Simulation summary

When the gas-phase reaction Hf(OH)3 → Hf(OH)2 + OH is calculated with ωB97M(2)//PBE0-D3(BJ) (remark: not checked against measurements), the bond dissociation enthalpy at 298 K is 518.5 kJ/mol.

When a silicon–hydrogen defect pair (Si_Zr–H_i) in monoclinic ZrO2 in P2_1/c, no. 14 (lowest formation energy configuration for each q) is calculated with HSE06 (remark: not checked against measurements), the relaxation volume (charge -1, Fermi level at the valence band top) is 8.0 Å³, the relaxation volume (charge -1, Fermi level at the conduction band bottom) is 8.6 Å³, the slope of the formation energy with tensile biaxial strain in the (001) plane (charge -1, Fermi level at the valence band top) is -114 meV/% and the slope of the formation energy with tensile strain under uniaxial stress along [100] (charge -1, Fermi level at the valence band top) is -96 meV/%.

When gaseous SiH2(NCMe) (name: (acetonitrile)dihydridosilicon) is calculated with ωB97X-D3(BJ), the Si-H distance (center to ligand) is 1.517 Å, the Si-N distance is 1.941 Å, the H-Si-H angle is 95 degrees and the H-Si-N angle is 89 degrees.

When substitutional iron (Fe_Si) in diamond cubic Si in Fd-3m, no. 227 (net spin moment: 3 μB for charge +1, 4 μB for charge 0) is calculated with r2SCAN + one-dimensional multiphonon theory with HSE06 coupling (remark: the spin is unsure; the carrier changes its orbital on the way; such values missed their lab check badly, and real capture can be far faster), the direct multiphonon capture cross-section at 300 K (hole capture at charge 0) is 4.1e-14 cm².

We ran r2SCAN on the coincidence interface of Ru(0001) with Ti(0001) (heterointerface cell of 16:13 surface cells at 13.9°, Ti lattice strained to fit by 2.2% and 2.2%) (remark: not checked against measurements; an idealized interface) and found that its work of cleaving inside the Ru, leaving its interfacial layer attached is 4.37 J/m².

We ran transition-state theory on rev-vdW-DF2//r2SCAN+rVV10 on the reaction Ru(PhEt)(Et-chd) → Ru(PhEt)* + Et-chd* (Ru(PhEt)(Et-chd) = (1-ethyl-1,4-cyclohexadiene)(ethylbenzene)ruthenium) at a full inhibitor layer of 3-hexyne (bound by hexyne → C6H9* + ½ H2; 2.8 per nm²) on bare (100) face of TiN (1.78 nm² supercell, gas pressure 10 Pa) (remark: not checked against measurements; from a constrained structure, not a true saddle; with estimated vibrations) and found that its Arrhenius activation energy of the reaction from the adsorbed state (250 °C) is 4.18 eV, its log10 of the rate constant of the reaction from the adsorbed state in s⁻¹ (250 °C) is -26.4 and its log10 of the reaction probability per collision (250 °C) is -39.6.

We ran scalar-relativistic LDA on an isolated pair of neutral Li and As atoms (lowest electronic state found, classical scattering by the repulsive part of the potential, by centre-of-mass energy) (remark: not checked against measurements) and found that its momentum-transfer cross section (at 100 eV) is 1.66 Å², its momentum-transfer cross section (at 300 eV) is 0.864 Å², its momentum-transfer cross section (at 1000 eV) is 0.344 Å² and its momentum-transfer cross section (at 3000 eV) is 0.130 Å².

When one In atom on defect-free freestanding single-layer 1H-WSe2 is calculated with HSE06+rVV10 on r2SCAN+rVV10 geometries (remark: the same calculation in r2SCAN+rVV10 missed its lab check), the binding energy (at its deepest site, against the free atom, positive if bound) is 0.88 eV and the energy relative to the free atom (at the transition state for passing through) is 4.33 eV.

When the reaction N-H* + SiH3(NSi2H6) → N-SiH3* + disilazane on amorphous Si3N4 with 4.3 NH2 and 4.3 NH per nm² (1.16 nm² cell) is calculated with r2SCAN+rVV10 (remark: one patch of a glass that a learned potential made; the slab has a lower form), the Bader charge of the reacting H atom at the transition state is 0.50 e and the Bader charge of the reacting Si atom at the transition state is 2.88 e.

When the reaction Si-C + H2O → Si-OH + H-C of one molecule with one Si-C bond in organosilicate glass (SiCOH) with CH2 as a quarter of its bridges (modelled as Si32C16O48H32) (at one 1.87 Å bond picked for a low product, with the attacked Si bonded to 2 O and 2 C, and the leaving C to 2 H and 2 Si at angles of 107°, 111° and 116° to the bond, before the molecule comes) is calculated with r2SCAN+rVV10 (remark: the glass is a bond-switching model), the Bader charge of the attacked Si is 3.03 e and the Bader charge of the leaving C is -1.46 e.

We ran HSE06 on r2SCAN geometries on an extra Sc atom in amorphous SiO2 (charge +1, Fermi level at mid-gap, mean over cells' lowest sites) (remark: not checked against measurements; a learned potential made the glass) and found that its solution energy (against a free Sc atom) is -4.71 eV.

We ran r2SCAN ΔSCF on r2SCAN+rVV10 geometries on an N atom (bonded to 2 C and Sn, and to Ir of the surface; one of 2 alike) of intact adsorbed Sn(NMe2)4 on O-covered Ir(111) (0.25 ML, fcc sites, 2×2) (coverage 0.98 × 10¹⁴ cm⁻²) (remark: not checked against measurements; partly dissociated, with a bond stretched by over 18%) and found that its core-level N 1s binding-energy shift (relative to N bonded to 2 C and Sn in gaseous Sn(NMe2)4, after adding the adsorbate-free surface's work function) is -0.13 eV, its initial-state part of the N 1s shift (relative to N bonded to 2 C and Sn in gaseous Sn(NMe2)4, after adding the adsorbate-free surface's work function) is 2.62 eV and its final-state (screening) part of the N 1s shift (relative to N bonded to 2 C and Sn in gaseous Sn(NMe2)4, after adding the adsorbate-free surface's work function) is -2.75 eV.

We ran RPBE on rescaled PBEsol geometries on the [1-210] step (for a miscut toward (10-10)) on the (10-11) surface of Ru in P6_3/mmc, no. 194 (single-height step modelled by the stepped (40-43) surface without reconstruction, terraces 18.2 Å across ending in two closely spaced planes, edge termination most favoured by PBEsol, whose most undercoordinated atom is 8-coordinate Ru) (remark: the same calculation in r2SCAN+rVV10 missed its lab check; depends on the convention for the terraces' area, here their perpendicular projection) and found that its step formation energy per period is 241 meV and its step formation energy per length is 88.2 meV/Å.

When the reaction SiH2CH3* → SiH* + CH4(g) (elimination from an adsorbed fragment; the group's CH3 leaves with one of its own H atoms) at two bonded surface atoms (Ge-SiH2CH3 and Ge-H) on otherwise H-covered Si(110) (1.25 nm² cell) is calculated with transition-state theory on rev-vdW-DF2//r2SCAN+rVV10 (remark: not checked against measurements), the log10 of the rate constant of crossing the barrier in s⁻¹ (from the start of the path, 400 °C) is -5.5, the log10 of the rate constant of crossing the barrier in s⁻¹ (from the start of the path, 600 °C) is -1.1, the log10 of the rate constant of crossing the barrier in s⁻¹ (from the start of the path, 800 °C) is 1.6 and the log10 of the rate constant of crossing the barrier in s⁻¹ (from the start of the path, 1000 °C) is 3.5.

When MoBr4 on Mo(110) is calculated with RPBE//rev-vdW-DF2 (remark: the same calculation in rev-vdW-DF2 missed its lab check; some starts fell apart, so it may be short-lived), the adsorption energy (negative if bound) is -4.08 eV and the formation energy (against Mo(s), HBr(g) and H2(g)) is -5.12 eV.

We ran rev-vdW-DF2 on CH3CH(CH3)O adsorbed on C49 TiSi2(021) with Si termination (a < c < b setting) and found that its shortest bond from adsorbate O to surface Si is 1.74 Å, its shortest bond from adsorbate O to surface Ti is 2.15 Å, its longest C-C bond length within the adsorbate is 1.52 Å and its C-O bond length within the adsorbate is 1.48 Å.

When a chlorine interstitial defect (Cl_i) in ordered In0.125Al0.875N in Cm, no. 8 (chemically ordered alloy) is calculated with DD-RSH-CAM (remark: a lower state may be missing; this method missed its lab check), the highest stable charge is 1 e and the lowest stable charge is -1 e.

When an isolated pair of neutral As and Pb atoms (lowest electronic state found, head-on collision, by centre-of-mass energy) is calculated with scalar-relativistic ωB97M-V (remark: not checked against measurements), the distance of closest approach (at 300 eV) is 0.944 Å, the distance of closest approach (at 1000 eV) is 0.700 Å and the distance of closest approach (at 3000 eV) is 0.512 Å.

When a zinc-on-silicon substitution (Zn_Si) in low quartz (SiO2) (Δμi = 0 for all elements, relative to the elemental phases) is calculated with r2SCAN with HSE06 band edges + a polaron self-interaction correction (remark: not converged with the cell's size; not checked against measurements), the formation energy with Fermi level in mid gap is 7.29 eV and the most stable charge with Fermi level in mid gap is -1 e.

When O interstitial in amorphous In-Ga-Zn-O (In:Ga:Zn = 4:1:1) (charge 0, as a peroxide ion, with O bonded to In at 2.10 Å, In at 2.37 Å, and O bonded to In at 2.23 Å, In at 2.28 Å) is calculated with r2SCAN (remark: a learned potential made the glass), the O-O bond length is 1.487 Å, the highest harmonic wavenumber of the defect's atoms, with the host held is 871 cm-1 and the mean Bader charge of that O is -0.70 e.

We ran B2GP-PLYP-D3(BJ)//ωB97X-D3(BJ) on the gas-phase dissociative ionization e⁻ + Hf(OMe)4(NHMe2) → Hf(OMe)3(NHMe2)⁺ + OCH3 + 2 e⁻ (remark: not checked against measurements) and found that its thermochemical threshold energy at 0 K is 9.07 eV.

When the reaction SiF4* → SiF3* + F* on Mo/Si-terminated tetragonal MoSi2(110) is calculated with RPBE//rev-vdW-DF2 (remark: DFT didn't follow the whole path; the reactant is unbound in this method, so this means little), the activation barrier from the adsorbed reactant is 0.81 eV.

We ran PBE0-D3(BJ)/SMD//B3LYP-D4 on Si-H bond cleavage in Si(GeH3)(SiH3)2-H (SiGe cluster model) by aqueous HF2⁻ (with 3 extra explicit water molecules and 1 M etchant, via an associative route other than the lowest route identified) (remark: this method missed its lab check) and found that its Gibbs energy barrier at 25 °C (largest rise from the reactants or any minimum reached first) is 102.2 kJ/mol.

When an O atom (bonded to 3 In and 1 Zn; 3.24 Å from the defect) at an O vacancy holding one H (charge +1; as H on metal; the missing O was bonded to 3 In and 1 Zn; nearest metals Zn at 1.6 Å, In at 2.1 Å, In at 2.6 Å, Zn at 3.0 Å and In at 3.0 Å) in a-InGaZnO (In:Ga:Zn = 5:1:3) is calculated with r2SCAN (remark: not checked against measurements; a learned potential made the glass; without the cell's charged background, about 0.2 eV higher per unit of positive charge; with the core hole its sign may differ), the initial-state O 1s binding-energy shift (relative to its element's mean in the defect-free film) is -0.20 eV and the initial-state O 1s binding-energy shift (relative to the same atom without the defect) is -0.23 eV.